DFT results

PBEsol predicts that β-CoAl has a D(E) averaged from about 0.2 eV below to about 0.2 eV above EF of 0.400 states/eV per atom, an isotropically averaged Drude plasma energy of 4.009 eV and an orientation-averaged ρλ product of 17.18 10⁻¹⁶ Ω m².

PBEsol predicts that ZrTiSiGe in #25 (uniaxial strain ∥ [100]: +3%, transverse dimensions constant) has a D(E) averaged from about 0.2 eV below to about 0.2 eV above EF of 0.545 states/eV per atom, a mean carrier speed at the Fermi energy of 3.541 10⁵ m/s, a strain energy per atom of 9.662 meV/atom and a uniaxial normal stress (compression negative) of 6.056 GPa.

LAK predicts that Ti3PtSi4 in Pm (+2% uniaxial strain along [001]) has a D(E) averaged from about 0.2 eV below to about 0.2 eV above EF of 0.542 states/eV per atom.

PBE predicts that Y₂PdInGe₄ in #123 has a D(E) averaged from about 0.2 eV below to about 0.2 eV above EF of 0.497 states/eV per atom.